Simulation summary

crystal, case, theory, remark, V_bi at D = 0 (top electron barrier minus bottom) [V]
tetragonal-phase (P4mm) PbTiO₃(001) with SrO-terminated SrRuO₃(001) top and bottom contacts shorted together, "17 cation planes thick, ending in TiO2, cubic perovskite SrRuO3 strained to fit the film, abrupt single-domain model, with Hf in place of all the outermost cations at its top interface", TASK on r2SCAN+rVV10 geometries, "not checked against measurements; sensitive to spin; a band edge is near the Fermi level in r2SCAN+rVV10, so carriers may spill into the film; carriers spilled into the film in r2SCAN+rVV10, so barriers and fields reflect a pinned band edge, not the interface; such voltages were far off in lab checks, mostly with the wrong sign", -0.09
a shorted capacitor of polar (Pca21) Hf0.5Zr0.5O2 (001) between W(110) electrodes, "8 cation planes thick, ordered alloy, bcc W strained to fit the film, abrupt single-domain model, polarization counted from cubic fluorite, with 1/2 H added for each outermost cation at its top interface", RPBE on r2SCAN+rVV10 geometries, "not checked against measurements; such voltages were far off in lab checks, mostly with the wrong sign", 0.04